We ran r2SCAN+rVV10 on the etch step (*Si)2(*SiH)GeH + H2O2(g) → (*Si)2GeH(OH) + *SiH(OH) (H2O2 breaking the Ge-Si dimer bond; Ge in place of the reacting Si atom) on Si(100)-(2×1) slab fully H-capped at the dimers, one H per dimer atom (simulation cell with a 1.18 nm² cross-section parallel to the surface) (remark: not checked against measurements) and found that its adsorption energy of the reactant in the initial state, negative when bound is -0.25 eV and its E(product) − E(separated reactants) is -4.58 eV.
When the reaction H(g) + Cl* → HCl(g) (abstraction by a radical) at a surface Si atom on Cl/Si(001)-(2×1) with one subsurface C atom under the active site (cell cross-section 2.36 nm² parallel to the surface) is calculated with RPBE//r2SCAN+rVV10 (remark: not checked against measurements), the ΔE_ads before reaction (negative if bound) is 0.07 eV, the energy of the separated products relative to the separated reactants is -0.82 eV, the reaction energy from separated reactants to adsorbed products, before desorption is -0.74 eV and the desorption energy E_des (gaseous product) is -0.08 eV.